According to PET-OMat-S (machine-learned potential), Mn5Mo2 (I4/mmm) has a bulk modulus of 141 GPa.
At the DFT (PBEsol) level, La2Ag3Al (Fmmm) (+2.25% shear, axes [001] and [010]) shows a density of states within about 0.4 eV of the Fermi level of 0.737 states/eV per atom, an energy relative to the unstrained cell of 1.220 meV/atom and a shear stress of 0.757 GPa.
At the HSE06 hybrid DFT level, TaAlW2Mo2 (I4/mmm) shows a volume of 15.8 Å³/atom.
At the AM05+U level, Ba2PtF6 (I4/mmm) (remark: doubtful: a missing or small moment may come from starting with too little spin, or none) shows a density of states within about 0.2 eV of the Fermi level of 0.120 states/eV per atom.
According to r2SCAN+rVV10, C10H14O4Pt (P-1) (6 GPa) has a lowest optical phonon at the zone centre (negative if imaginary) of 41.54 cm⁻¹.
At the optB86b-vdW level, VFeIrNi (Pmmm) (remark: doubtful) shows a net moment of 0.39 μB/atom.
At the DFT (PBEsol) level, HgSnSTe (I-4m2) shows a reflectance at 589 nm of 60.18 %, a refractive index at 589 nm of 3.754, a refractive index at 193 nm of 1.296 and an extinction coefficient at 193 nm of 1.736.
At the evGW0@r2SCAN level, Rb5AgO2Te (P4/mmm) (lattice fixed to that of Cs5AgO2Te) shows a computed smallest direct gap of 2.577 eV.